DFT results

When zinc diffusing by the vacancy mechanism in Ni₂Al₃ (P3̄m1) (on Al's site, paired with a vacancy of Al) is calculated with optB86b-vdW on r²SCAN geometries (remark: not checked against measurements), the solute-vacancy binding energy (positive if they attract) is 0.00 eV.